Compound  Space group  System  Functional  Result
CaLa2CoO6  R-3  temperature: 300  Boltzmann equation in PET-OMat, on a structure that the potential relaxed and DFT didn't  average phonon linewidth-to-frequency ratio at 300 K from the Boltzmann transport equation with a machine-learned interatomic potential 4.31 %; ratio of coherences' conductivity κ_C to total lattice thermal conductivity at 300 K (Boltzmann equation, machine-learned force field) 18.47 %; relative contribution of four-phonon processes to the scattering of heat-carrying modes at 300 K, from the Boltzmann transport equation with a machine-learned potential 15.3 %; mean free path above which phonons carry half of the heat at 300 K (Boltzmann transport, machine-learned potential) 7.9 nm
Ba2V3O9  P2_1  -  Boltzmann equation in r²SCAN+U  average frequency-normalised phonon broadening at 600 K from r2SCAN+U Boltzmann transport calculations 11.76 %